Calculated properties

[DFT (PBEsol)] Al4GaP3As2 (Cm), (010) surface, 3.9 Å film: E_vac − E_VBM = 5.80 eV
[DFT (PBEsol)] IrGe2 (110) surface (Fm-3m, #225), slab thickness = 8.4 Å: surface energy per unit area = 1.23 J m-2
[r2SCAN+rVV10+SOC] BeZn2STe2 (10-10) surface (P6_3mc, #186), slab thickness = 3.5 Å: E_vac − E_VBM = 5.40 eV
[r2SCAN meta-GGA] TiAl5 (Cmmm, #65): unit-cell edge length a = 3.937 angstrom, unit-cell edge length b = 12.43 angstrom, unit cell dimension c = 3.867 angstrom, density = 3.207 g cm⁻³, average distance from each atom to its closest neighbor = 2.760 angstrom, minimum interatomic distance = 2.760 angstrom
[HISS] Sr2Cu (100) surface (I4/mmm, #139), slab thickness = 9.5 Å (remark: doubtful: it includes the strain energy of another functional's geometry): surface energy per unit area = 0.55 J m-2
[PET-MAD-S 1.6 (machine-learned potential)] ordered CdS0.4Se0.6 (100) surface (Imm2, #44), slab thickness = 8.5 Å: surface energy per unit area = 0.39 J m-2
[AM05] Na2SnBr4 (Cmmm, #65), Pb_Sn, 1/4 substitution: substitutional energy = -0.41 eV
[PBEsol+DMFT] Ti4Ta3CrN6 (C2/m): max. long-lived d moment (PM state) = 0.877 Bohr magnetons, instantaneous d-shell moment (maximum over sites) = 2.130 Bohr magnetons, quasiparticle mass enhancement = 1.395
[HSE06 hybrid DFT] V5Ni (010) surface (Cmmm, #65), slab thickness = 18.1 Å: density of states N(E) averaged over approximately EF ± 0.2 eV = 0.808 states/eV per atom
[HSE06 hybrid DFT] CaO2 (Pna21), (100) surface, 7.0 Å film: average distance from each atom to its closest neighbor = 1.739 angstrom, film thickness (nucleus to nucleus) = 5.275 angstrom, minimum interatomic distance = 1.453 angstrom
[r2SCAN meta-GGA] Rh2CoAl, (11-20)-cut slab, thickness of about 8 Å, with substitution of the outermost Al by Pt (remark: doubtful): work function = 4.68 eV
[DFT-LDA] Hf3Si2 (P4/mbm), Nb substituting for Hf (6-fold site), 8.33% Nb: density of states N(E) averaged over approximately EF ± 0.4 eV = 0.603 states/eV per atom
[HSE06+D3(BJ)] CdAt2 (C2/m, #12), In_Cd, 1/12 substitution: computed largest Eg near the Fermi energy = 1.313 eV, computed energy gap between occupied and unoccupied states = 0.000 eV
[DFT (PBEsol)] YbAuIn (P-62m), (10-10) surface, 13.5 Å film (remark: doubtful): density of states N(E) averaged over approximately EF ± 0.2 eV = 1.725 states/eV per atom
[DFT (PBEsol)] Pd4CuNiIn6 (I4/mmm): density of states N(E) averaged over approximately EF ± 0.4 eV = 0.309 states/eV per atom, arithmetic mean of the Voigt and Reuss shear moduli = 33.78 GPa, VRH-averaged elastic modulus E = 93.32 GPa, maximum phonon frequency at Γ (simulation cell) = 174.6 cm⁻¹, excess enthalpy over a mechanical mixture of P4/mmm Pd2CuIn3 and P4/mmm Pd2NiIn3 = -0.912 meV/atom, Poisson's ratio (Hill) = 0.382
[HSE06 hybrid DFT] TiMo3Te8 (Pmm2, #25), F_i (q = 0), calculated in a cell of 24 atoms: density of states N(E) averaged over approximately EF ± 0.4 eV = 0.217 states/eV per atom